crystal & case & method & remark & bulk-based ionization potential (IP) of the positive polar face [eV] & ionisation energy from the bulk band edge (polarisation's negative face) [eV] \\
\hline
unsupported 5-cation-layer (111) slab cleaved from ferroelectric o-HfO₂ (Pca21) & polarization along c, 1 OH⁻ adsorbed on the positive surface and 1 H⁺ on the negative surface per 45 Å² cell & one-shot HSE06 on r²SCAN+rVV10 orbitals and geometries & this method missed its lab check; sensitive to the arrangement of H; the k-mesh can miss a band edge & 7.76 & 7.27 \\